Calculated properties

The reaction ZrCl4 → ZrCl3* + Cl* (dissociative adsorption) on bare Si(100), with buckled dimers (p(2×2)) (1.18 nm² supercell) was studied in r2SCAN+rVV10 (remark: the saddle covers only a later part of the step; so low a frequency is only rough), where its lower bound on the imaginary frequency of the transition state equals 40 cm-1.
Within rev-vdW-DF2, the reaction NH3* + O* → NH2* + OH* on the Rh(211) surface (remark: not checked against measurements) is found to have a Δ_rE for separately adsorbed species of -0.46 eV.
The reaction Ru(dmbd)(CO)3 → Ru(dmbd)(CO)2* + CO* (Ru(dmbd)(CO)3 = tricarbonyl(2,3-dimethylbutadiene)ruthenium) at a full inhibitor layer of aniline (bound by aniline → C6H6N* + ½ H2; 4.5 per nm²) on clean (100)-oriented TiN surface (1.78 nm² supercell) was studied in optB88-vdW//r2SCAN+rVV10 (remark: not checked against measurements; from a constrained structure, not a true saddle; its electronic state is in doubt; the inhibitors move aside, over an unknown barrier), where its transition-state energy referenced to the reactants at infinite separation equals 3.43 eV, its energy barrier with respect to the adsorbed state equals 4.00 eV and its inhibitor-induced shift in transition-state energy (inhibited minus uninhibited surface, each at its best site) equals 4.27 eV.
Within PBEsol at r2SCAN's lattice, a Fe–P defect pair (Fe_Ga–P_N) in wurtzite GaN (charge +1, C3v symmetry, local vibrational mode: the 2nd highest of 2, 2-fold degenerate, in a phonon gap) (remark: its lab check passed, but had no case like this) is found to have an ω_harm of 398 cm-1.
The band of the Ge-H stretch of GeH bonded to Ge and two Si (one mode per cell) at the reacting site after the step Si-H* + MoO2Cl2 → Si-MoO2Cl* + HCl on hydrogen-terminated Si0.5Ge0.5(100) (2×1 reconstruction, one hydrogen atom at each end of every dimer) (cell area 1.2 nm²) was studied in DFT (PBEsol) (remark: one random arrangement of the alloy; the product may have lower forms), where its harmonic vibrational wavenumber ν̃ equals 2026 cm-1.
Within optB88-vdW//rev-vdW-DF2, the reaction MoH2Cp2* → MoHCp2* + H* on Mo(321) (remark: the same calculation in rev-vdW-DF2 missed its lab check; the barrier may be too low, as DFT didn't follow the whole path; it probably has a faster way to split) is found to have a forward activation barrier from the adsorbed reactant of 0.16 eV and a transition-state energy relative to the gas-phase reactant of -4.15 eV.
Within harmonic transition-state theory on rev-vdW-DF2, the reaction CoCp(CO)2* + H* → Co(CO)2* + CpH* on Al/Co-terminated CoAl(110) (remark: this method missed its lab check on barriers; the program warned about an electronic state; only an estimate, as no saddle converged) is found to have a log10 of the forward rate coefficient in s⁻¹ per surface site at 200 °C, for unit coverages of the reactants of 0.4, a log10 of the forward rate coefficient in s⁻¹ per surface site at 300 °C, for unit coverages of the reactants of 2.9 and a log10 of the forward rate coefficient in s⁻¹ per surface site at 400 °C, for unit coverages of the reactants of 4.7.
the gas-phase dissociative electron attachment e⁻ + WO(OMe) → W(OMe) + O⁻ was studied in B2GP-PLYP-D3(BJ)//ωB97X-D3(BJ) (remark: not checked against measurements; a ground state's spin is unsure), where its thermochemical onset at 0 K equals 6.46 eV.